DFT results

r2SCAN+U run on Ba2MnSi2O7 (P-421m) finished: volume = 15.7 Å³/atom